Computed values

formula & space group & case & method & result \\
\hline
rhombohedral Ag₂Zn(CO₃)₂ & R3̄ & - & r²SCAN & electron effective mass in the ab plane 0.49 mₑ; m_e*[001] 1.4 mₑ \\
tetragonal LiMgPb₂ & P4/mmm & - & r²SCAN & number of electrons in occupied 6s states per Pb atom 1.8; lead 6s band centre (filled states only, Fermi level at zero) -8.54 eV; number of electrons in occupied 6p states per Pb atom 3.1; lead 6p band centre (filled states only, Fermi level at zero) -2.45 eV \\
orthorhombic Y₆Ir₅Au & Cmmm & 193Ir Mössbauer spectrum & r²SCAN & site-averaged isomer shift δ_IS (rel. to Ir metal) 1.52 mm/s \\
rhombohedral Sc₄Ru₂RhSn & R3̄m & - & r²SCAN & avg. Bader vol. (Sc) 10.5 Å3; avg. Bader vol. (Ru) 24.9 Å3; avg. Bader vol. (Rh) 23.7 Å3; avg. Bader vol. (Sn) 26.1 Å3 \\
trigonal SrScOsO₆ & P312 & - & r²SCAN & NN Os–O separation 1.88 angstrom; NN Sc–O separation 2.09 angstrom; NN Sr–O separation 2.53 angstrom \\
triclinic CeS₂Cl₅ & P1 & - & HSE & theoretical bandgap energy 3.18 eV \\
triclinic C₁₂H₁₂BrIO₂ & P1̄ & - & r2SCAN+rVV10 shifted to the HSE06 gap & refractive index n (λ → ∞) 1.75; optical dielectric constant 3.07; refractive index at a wavelength of 589 nm 1.79; static electronic birefringence 0.321; 589 nm birefringence 0.367; Abbe number V_d 25 \\
Hf4In5Al2 & P2/m & - & r²SCAN & orbital-resolved DOS at E_F for Hf 5d (eV⁻¹ per Hf atom) 0.89; orbital-resolved DOS at E_F for In 5s (eV⁻¹ per In atom) 0.025; orbital-resolved DOS at E_F for In 5p (eV⁻¹ per In atom) 0.16; orbital-resolved DOS at E_F for Al 3p (eV⁻¹ per Al atom) 0.16 \\
K2Pb2SeS2 & C2/m & - & r2SCAN+rVV10 & number of electrons in occupied 3p states per K atom 6.0; VBM-referenced center of mass of the occupied K 3p partial DOS -13.75 eV; number of electrons in occupied 6s states per Pb atom 1.9; VBM-referenced center of mass of the occupied Pb 6s partial DOS -7.35 eV; number of electrons in occupied 6p states per Pb atom 1.7; number of electrons in occupied 4p states per Se atom 5.0 \\
triclinic CaCuW₂O₈ & P1̄ & - & r²SCAN & distance to the convex hull 40 meV per atom; E_coh per atom 6.02 eV/atom; density 6.59 g/cm^3; E_form (SOC) -2.288 eV/atom \\
monoclinic Ca₂VO₄ & P2₁/c & - & r2SCAN+U & ΔE_f -3.00 eV/atom \\
rhombohedral Co₂ScSnO₆ & R3 & - & HSE & theoretical bandgap energy 3.76 eV \\
cubic Ta₆RhAu & Pm3̄ & - & r²SCAN & spectral position of the reflectivity minimum 650 nm; dip reflectance 63 % \\
MgIn5Sn & P4/mmm & - & r²SCAN & unscreened plasma frequency 7.31 eV; Fermi velocity v_F (rms) 11.4 ×10⁵ m/s; resistivity–mean free path product (ρλ) 11.0 ×10⁻¹⁶ Ω m²; ω_p,min 7.24 eV; largest principal value of ω_p 7.44 eV; figure of merit ρλ along the optimal transport axis 10.8 ×10⁻¹⁶ Ω m² \\
hexagonal ScMn₃Si₂ & P6/mmm & - & r²SCAN & ε_2^inter(0.5 eV) 32; ε_2^inter(0.75 eV) 28; ε_2^inter(1 eV) 28; ε_2^inter(1.25 eV) 27; ε_2^inter(1.5 eV) 24; ε_2^inter(2 eV) 22 \\
monoclinic CsRuH₂Cl₈ & C2/m & 99Ru Mössbauer spectrum & r2SCAN+rVV10 & δ(Ru) relative to metallic Ru -0.15 mm/s; e²qQ for Ru 0.11 mm/s; principal EFG component V_zz at the Ru site 1.37 ×10²¹ V/m²; asymmetry parameter of the electric field gradient at Ru 0.37 \\